Computed values

When Ag at the Σ3 (112)[1-10] symmetric tilt grain boundary (coherent twin) in bcc W (1.36 solute atoms per nm²) is calculated with PBEsol (remark: the same calculation in r2SCAN missed its lab check), the strongest-binding-site segregation energy, relative to the most stable site in bulk W (negative if bound) is -0.48 eV.